First-principles data

chalcopyrite ZnGeSb<sub>2</sub> was studied in DFT (LDA), where its elastic tensor component C<sub>44</sub> equals 38.94 GPa, its ω<sub>max</sub>(Γ) of the simulation cell equals 233.9 cm^-1, its Poisson's ratio ν<sub>H</sub> in the Hill approximation equals 0.283, its polycrystalline longitudinal elastic wave velocity v<sub>l</sub> equals 4.200 km/s, its polycrystalline shear wave velocity equals 2.311 km/s and its Debye characteristic temperature from elastic data equals 253.9 K.
Rh<sub>4</sub>Pt (I4/m, #87) was studied in PET-OMat-S (machine-learned potential), where its elastic tensor component C<sub>44</sub> equals 157.7 GPa, its Poisson's ratio ν<sub>H</sub> in the Hill approximation equals 0.271, its polycrystalline longitudinal elastic wave velocity v<sub>l</sub> equals 5.483 km/s, its polycrystalline shear wave velocity equals 3.074 km/s and its Debye characteristic temperature from elastic data equals 419.3 K.
Within PET-OMat-S (machine-learned potential), RhNi2Te6 (P-31m) is found to have an elastic tensor component C<sub>44</sub> of 11.97 GPa, a Poisson's ratio ν<sub>H</sub> in the Hill approximation of 0.328, a polycrystalline longitudinal elastic wave velocity v<sub>l</sub> of 3.088 km/s, a polycrystalline shear wave velocity of 1.561 km/s and a Debye characteristic temperature from elastic data of 181.1 K.
Within PET-OMat-S (machine-learned potential), Hf5TaFe4 (P4/mmm) is found to have an elastic tensor component C<sub>44</sub> of 65.99 GPa, a Poisson's ratio ν<sub>H</sub> in the Hill approximation of 0.308, a polycrystalline longitudinal elastic wave velocity v<sub>l</sub> of 4.415 km/s, a polycrystalline shear wave velocity of 2.327 km/s and a Debye characteristic temperature from elastic data of 305.2 K.
Within SevenNet-0 (machine-learned potential), MnFe2Pt2Ni (P4/mmm) (remark: not the ground state) is found to have an elastic tensor component C<sub>44</sub> of 58.26 GPa, a Poisson's ratio ν<sub>H</sub> in the Hill approximation of 0.396, a polycrystalline longitudinal elastic wave velocity v<sub>l</sub> of 5.309 km/s, a polycrystalline shear wave velocity of 2.203 km/s and a Debye characteristic temperature from elastic data of 320.8 K.
Within EAM (force field), Zr4CoPt (P4/mcc) is found to have an elastic tensor component C<sub>44</sub> of 40.74 GPa, a Poisson's ratio ν<sub>H</sub> in the Hill approximation of 0.397, a polycrystalline longitudinal elastic wave velocity v<sub>l</sub> of 4.379 km/s, a polycrystalline shear wave velocity of 1.808 km/s and a Debye characteristic temperature from elastic data of 226.1 K.
Sc<sub>5</sub>GaTe<sub>4</sub> (I4/m, #87) was studied in MACE-MPA-0 (machine-learned potential), where its elastic tensor component C<sub>44</sub> equals 28.74 GPa, its Poisson's ratio ν<sub>H</sub> in the Hill approximation equals 0.238, its polycrystalline longitudinal elastic wave velocity v<sub>l</sub> equals 4.538 km/s, its polycrystalline shear wave velocity equals 2.661 km/s and its Debye characteristic temperature from elastic data equals 301.5 K.
HfNb<sub>4</sub>MoN<sub>6</sub> (R3, #146) was studied in PET-OMat-S (machine-learned potential), where its elastic tensor component C<sub>44</sub> equals 180.2 GPa and its Poisson's ratio ν<sub>H</sub> in the Hill approximation equals 0.271.
Within MACE-MPA-0 (machine-learned potential), Y<sub>4</sub>Ga<sub>2</sub>O (I4/mmm, #139) is found to have an elastic tensor component C<sub>44</sub> of 30.40 GPa, a Poisson's ratio ν<sub>H</sub> in the Hill approximation of 0.275, a polycrystalline longitudinal elastic wave velocity v<sub>l</sub> of 4.799 km/s, a polycrystalline shear wave velocity of 2.672 km/s and a Debye characteristic temperature from elastic data of 310.8 K.
Within MACE-MPA-0 (machine-learned potential), WPd<sub>4</sub> (I4/m, #87) is found to have an elastic tensor component C<sub>44</sub> of 125.8 GPa, a Poisson's ratio ν<sub>H</sub> in the Hill approximation of 0.324, a polycrystalline longitudinal elastic wave velocity v<sub>l</sub> of 4.956 km/s, a polycrystalline shear wave velocity of 2.530 km/s and a Debye characteristic temperature from elastic data of 340.3 K.
Ti<sub>2</sub>Ir<sub>3</sub>Sn<sub>2</sub> (R3m, #160) was studied in PET-OMat-S (machine-learned potential) (remark: doubtful: the cell is unstable against strain in DFT), where its elastic tensor component C<sub>44</sub> equals 54.72 GPa, its Poisson's ratio ν<sub>H</sub> in the Hill approximation equals 0.348, its polycrystalline longitudinal elastic wave velocity v<sub>l</sub> equals 4.519 km/s, its polycrystalline shear wave velocity equals 2.183 km/s and its Debye characteristic temperature from elastic data equals 280.6 K.
RbGeVCl<sub>6</sub> (P312, #149) was studied in MACE-MPA-0+D3(BJ) (machine-learned potential), where its elastic tensor component C<sub>44</sub> equals 7.39 GPa, its Poisson's ratio ν<sub>H</sub> in the Hill approximation equals 0.322, its polycrystalline longitudinal elastic wave velocity v<sub>l</sub> equals 2.998 km/s, its polycrystalline shear wave velocity equals 1.536 km/s and its Debye characteristic temperature from elastic data equals 164.9 K.
ordered HfSb<sub>0.5</sub>As<sub>0.25</sub>P<sub>0.25</sub> (P-3m1, #164) was studied in PET-OMAD-S (machine-learned potential), where its elastic tensor component C<sub>44</sub> equals 116.7 GPa, its Poisson's ratio ν<sub>H</sub> in the Hill approximation equals 0.267, its polycrystalline longitudinal elastic wave velocity v<sub>l</sub> equals 4.413 km/s, its polycrystalline shear wave velocity equals 2.489 km/s and its Debye characteristic temperature from elastic data equals 300.8 K.
ordered Cd<sub>0.2</sub>Zn<sub>0.8</sub>Se<sub>0.8</sub>Te<sub>0.2</sub> (R3m, #160) was studied in PET-MAD-S 1.6 (machine-learned potential), where its elastic tensor component C<sub>44</sub> equals 20.55 GPa, its Poisson's ratio ν<sub>H</sub> in the Hill approximation equals 0.304, its polycrystalline longitudinal elastic wave velocity v<sub>l</sub> equals 3.973 km/s, its polycrystalline shear wave velocity equals 2.109 km/s and its Debye characteristic temperature from elastic data equals 240.2 K.
K<sub>2</sub>LiScCl<sub>6</sub> (I4/m, #87) was studied in MACE-MPA-0+D3(BJ) (machine-learned potential), where its elastic tensor component C<sub>44</sub> equals 13.51 GPa, its Poisson's ratio ν<sub>H</sub> in the Hill approximation equals 0.300, its polycrystalline longitudinal elastic wave velocity v<sub>l</sub> equals 4.410 km/s, its polycrystalline shear wave velocity equals 2.355 km/s and its Debye characteristic temperature from elastic data equals 270.1 K.
Within PET-OMat-S (machine-learned potential), Ga<sub>5</sub>N<sub>2</sub>PAs<sub>2</sub> (R3m, #160) is found to have an elastic tensor component C<sub>44</sub> of 40.21 GPa, a Poisson's ratio ν<sub>H</sub> in the Hill approximation of 0.279, a H<sub>V</sub> (empirical estimate) of 6.287 GPa, a polycrystalline longitudinal elastic wave velocity v<sub>l</sub> of 5.156 km/s, a polycrystalline shear wave velocity of 2.854 km/s and a Debye characteristic temperature from elastic data of 360.5 K.